Formula  Symmetry  Theory  Density [g/cm³]  DOS at the Fermi level [per eV per atom]
vanadium molybdenum oxide V₂MoO₇  Cm  r2SCAN+U+rVV10  4.31  0.079